Computed values

ScK₂SbTe₂S₂ (P2/m, monoclinic) was studied in optB86b-vdW, where its orientationally averaged effective hole mass (harmonic average) equals 0.407 m0.
Within PET-OMat-S (machine-learned potential), PdNb₅ (Cmmm, orthorhombic) (biaxial ε∥ = +2%, (010) plane) is found to have a lowest zone-center optical phonon frequency (negative if imaginary) of 109.7 1/cm.
Ti₂Ca₃O₇ (I4/mmm, tetragonal) was studied in HSE06, where its D_calc equals 3.807 g/cm³, its average nearest-neighbour interatomic distance equals 2.042 Å, its unit cell dimension a equals 3.836 Å, its lattice parameter c equals 19.45 Å and its mean distance between the Ca site and its first-shell neighbors equals 2.642 Å. Measurements on Ti2Ca3O7 (Cmc21) find a density of 3.75 g/cm³ (annealed at 1200 C).
HgCd₄SeTe₄ (I4̄m2, tetragonal) was studied in vdW-DF (remark: without LO-TO splitting), where its maximum zone-center phonon frequency (no LO-TO splitting) equals 163 1/cm.
TiSiC₂ (P6₃mc, hexagonal) (at 5 GPa) was studied in r2SCAN (remark: without LO-TO splitting), where its maximum zone-center phonon frequency (no LO-TO splitting) equals 838 1/cm.
Within PBEsol+D3(BJ), Be₂MgSeS₂ (Cc, monoclinic) (+2.4% strain applied along the [001] axis) is found to have a calculated bandgap energy of 3.00 eV.
Within PBEsol, GaPt₂Hf (P6₃/mmc, hexagonal) is found to have a bulk modulus K of 203 GPa.
ReNb₂ZrS₈ (P3m1, trigonal) (biaxial ε∥ = +1.6%, (0001) plane) was studied in rVV10, where its lowest zone-center optical phonon frequency (negative if imaginary) equals 14.20 1/cm.
Pt2IBr3 (P1) was studied in r2SCAN, where its average electronic part of the relative permittivity equals 6.317 and its zero-frequency electronic refractive index (directional average) equals 2.513.
SrCO₃ (strontium carbonate) (R3m, rhombohedral) (+2% strain applied along the [11̄00] axis) was studied in MACE-MPA-0 (machine-learned potential), where its strain energy per atom equals 1.686 meV per atom and its σ (uniaxial, tension positive) equals 1.976 GPa.
Within LDA, PdNiV₄ (Cmmm, orthorhombic) is found to have a density of states N(E) averaged over approximately EF ± 0.2 eV of 1.039 states/eV per atom.
ordered Mg₀.₆Cd₀.₄Se (I4̄m2, tetragonal) was studied in r2SCAN, where its average volume per atom equals 27.3 A^3/atom.
Within r2SCAN, Cd₄ZnS₂Te₃ (R3m, rhombohedral) is found to have a calculated direct gap Eg,dir of 0.534 eV.
MgGe₂HgTe₄ (P2/m, monoclinic) was studied in PBEsol, where its mean Ge-site bond distance (CN = 6) equals 2.944 Å.
ordered CaGa₀.₅Al₀.₅ (R3m, rhombohedral) was studied in r2SCAN+D3(BJ), where its enthalpy of formation equals -0.33 eV per atom.
Pd₂ScCd₂ (C2/m, monoclinic) was studied in LDA, where its enthalpy of formation equals -0.61 eV per atom.